Within DFT (r2SCAN), orthorhombic In-Au-Bi compound InAu2Bi [#59] is found to have an average DOS within approximately ±0.4 eV of the Fermi level of 0.371 states/eV per atom.